Computed values

r2SCAN+rVV10 run on dimer-reconstructed Si(100)-(2×1) surface with each dimer atom capped by one H, etch step (*Si)2(*SiH)SiH + F2(g) → (*Si)2SiHF + *SiHF (F2 breaking the Si-Si dimer bond), 1.18 nm² cell finished: zero-point correction to the reaction energy (from the separated reactants to the product) = 0.09 eV
r2SCAN+rVV10 run on bare silicon (001) wafer surface, 2×1 reconstructed, reaction GeCl2(g) → GeCl2* (addition to dangling bonds; the Ge atom bridges the two sites) at the two atoms of one dimer (bare Ge and bare Ge), 2.36 nm² cell finished: zero-point correction to the reaction energy (from the separated reactants to the product) = 0.04 eV